formula & case & functional & CN_eff(Mg) & mean interatomic distance from Mg to its bonded neighbors [angstrom] & CN_eff(Hf) & mean interatomic distance from Hf to its bonded neighbors [angstrom] & CN_eff(O) & mean interatomic distance from O to its bonded neighbors [angstrom] \\
\hline
Mg-substituted m-phase HfO2 (P21/c) with a Mg cation fraction of 6.25% and a compensating O-vacancy fraction of 3.12% & clamped to the polar phase's (001) plane at -2% biaxial strain, in its own lowest orientation, one quasi-random Hf30Mg2O62 cell & r2SCAN+rVV10 & 5.7 & 2.084 & 6.5 & 2.101 & 3.4 & 2.101 \\